Simulation summary

Compound & Symmetry & Functional & Remark & Result \\
\hline
CuCNTe & P63mc & PET-OMat-S (machine-learned potential) & - & heat of formation 0.28 eV per atom \\
Ga₂Te₃ & Imm2, no. 44 & PBEsol & doubtful: the gap is so narrow that the bands may be crossed or inverted & calculated direct gap Eg,dir 0.302 eV \\